DFT results

crystal; space group; case; functional; remark; result
GeSi2C2Sn; P3m1; N_C center (site 4 of 4), 1-in-12 replacement; r2SCAN; -; density of states within about 0.4 eV of the Fermi level 0.157 states/eV per atom
iron cobalt nickel boride (FeCoNi4B6); Cm; -; LDA; -; "density of states within about 0.4 eV of the Fermi level 0.416 states/eV per atom; spin polarisation near the Fermi level -6.58 %; largest spin moment on one atom 0.778 μB"
intermetallic LaPt4In; I-4m2; V_La^× center, 24-atom supercell at +1% (001) epitaxial strain; PBEsol; doubtful: the average over energy may be far from the value at the Fermi level itself, and can even change the other way; density of states within about 0.4 eV of the Fermi level 0.430 states/eV per atom
barium platinum silicide (BaPtSi3); I4mm; Fe_Pt center, 1-in-5 replacement; PBEsol; -; density of states within about 0.4 eV of the Fermi level 0.352 states/eV per atom
intermetallic RuCoPtNi; P4mm; Cu_Co center, x_Cu = 25%; PBEsol; doubtful; "density of states within about 0.4 eV of the Fermi level 1.350 states/eV per atom; net spin moment of the cell 2.03 μB; largest spin moment on one atom 0.968 μB"
intermetallic MnNi2Al; Fm-3m; -; WC; -; "density of states within about 0.4 eV of the Fermi level 0.691 states/eV per atom; spin polarisation near the Fermi level -31.73 %; largest spin moment on one atom 3.199 μB"
CsTe2O6; R-3m; As_Te center (site 1 of 2), 1-in-8 replacement; PBEsol; -; density of states within about 0.4 eV of the Fermi level 0.079 states/eV per atom
Mo3ReS6Se2; Cm; -; LDA; -; density of states within about 0.4 eV of the Fermi level 0.231 states/eV per atom
barium cadmium oxide (BaCdO2); P4/mmm; -; PBEsol; doubtful; density of states within about 0.4 eV of the Fermi level 0.127 states/eV per atom
barium copper mercury sulfide (Ba2CuHgS4); P4/mmm; Hg_S^× center (5-fold site), periodic cell with 32 atoms; PBEsol; doubtful; density of states within about 0.4 eV of the Fermi level 0.142 states/eV per atom
intermetallic HfTi2; P-3m1; Ti_Hf^× center, periodic cell with 24 atoms; PBE; doubtful: the average over energy may be far from the value at the Fermi level itself, and can even change the other way; density of states within about 0.4 eV of the Fermi level 1.157 states/eV per atom
Cs2RbAgF6; Fm-3m; -; PBEsol; doubtful: the average over energy may be far from the value at the Fermi level itself, and can even change the other way; density of states within about 0.4 eV of the Fermi level 0.542 states/eV per atom
W2MoReSe4S4; -; two-dimensional (2D) nanosheet; PBE; doubtful; "density of states within about 0.4 eV of the Fermi level 0.353 states/eV per atom; spin polarisation near the Fermi level 18.76 %"
tin platinum selenide (SnPt2Se6); P-3m1; V_Sn^× center, periodic cell with 36 atoms; rev-vdW-DF2; -; density of states within about 0.4 eV of the Fermi level 0.396 states/eV per atom
ruthenium iridium bromide (RuIrBr6); P-31m; Te_Br center, 1-in-18 replacement; r²SCAN+rVV10; -; density of states within about 0.4 eV of the Fermi level 0.435 states/eV per atom
cadmium tin sulfide (Cd3SnS4); Cmmm; -; PBE+D3; doubtful: the average over energy may be far from the value at the Fermi level itself, and can even change the other way; density of states within about 0.4 eV of the Fermi level 0.119 states/eV per atom
Hf2ZrC3; P-3m1; Ta substituting for Zr, 1 in 4; PBE; -; density of states within about 0.4 eV of the Fermi level 0.166 states/eV per atom
ordered InAs0.5Sb0.5; P4mm; Te_As center (site 1 of 4), 1-in-8 replacement; PBE; -; density of states within about 0.4 eV of the Fermi level 0.462 states/eV per atom
Ti3Se4; P63/m; Te substituting for Se (4-fold site), 1 in 16; GFN1-xTB (tight binding); doubtful: it relaxed to a cell whose proportions differ from the given one's by over 8%; density of states within about 0.4 eV of the Fermi level 2.354 states/eV per atom
intermetallic BaHgPb; C2/m; Sr_Ba center, x_Sr = 12.5%; LDA; -; density of states within about 0.4 eV of the Fermi level 0.350 states/eV per atom
CaCuP; P63/mmc; Pb substituting for Cu, 1 in 8; PBE; doubtful; density of states within about 0.4 eV of the Fermi level 0.205 states/eV per atom
strontium lanthanum silicide (Sr3LaSi8); R32; Ge_Si center (site 1 of 2), 1-in-16 replacement; optB88-vdW; -; density of states within about 0.4 eV of the Fermi level 0.349 states/eV per atom
intermetallic NbRu2Al; P4/mmm; -; r2SCAN; -; density of states within about 0.4 eV of the Fermi level 0.274 states/eV per atom
strontium copper phosphide (SrCuP); P6_3/mmc; Te_P center, 1-in-8 replacement; PBEsol; doubtful; density of states within about 0.4 eV of the Fermi level 0.235 states/eV per atom